Calculated properties

Task: estimate the HSE06 result for interstitial N in zinc-blende GeSi (F-43m) (ordered model, charge -1) (remark: from a small supercell, whose images affect the defect strongly).
Answer: d(N–Si) to the closest Si atom 1.69 Å, spring constant for stretching between nitrogen and the closest silicon atom 21.7 eV/Å², separation of nitrogen from its 2nd nearest neighbouring silicon atom 1.78 Å, k_stretch(N–Si) for the 2nd closest Si atom to N 11.9 eV/Å², d(N–Ge) to the closest Ge atom 1.91 Å and spring constant for stretching between nitrogen and the closest germanium atom 13.6 eV/Å²

Task: estimate the PBEsol result for the N interstitial (Nᵢ) in diamond cubic Si (defect charge of +1) (remark: from a small supercell, whose images affect the defect strongly).
Answer: d(N–Si) to the closest Si atom 1.71 Å and distance from N to each of its 2nd to 3rd closest Si neighbors 1.78 Å

Q: What does PBEsol give for substitutional N on the C site (N_{C}) in 4H-SiC (4H host, defect with net charge +1 on the hexagonal carbon lattice site)?
A: The N–Si interatomic distance (4 closest Si neighbours) is 1.91 Å and the N–Si stretching force constant for the 4 nearest Si neighbors is 4.2 eV/Å².